Sr₂AgCuAs₂ [P6̄m2]; hybrid DFT (HSE06); calculated widest gap near the Fermi level: 0.607 eV; calculated gap between filled and empty levels: 0.607 eV
ZrNbO₄ [C2/m], (0 0 1) slab, 19.2 Å film; DFT (r2SCAN) (remark: doubtful: a missing or small moment may come from starting with too little spin, or none); surface energy: 0.76 J/m²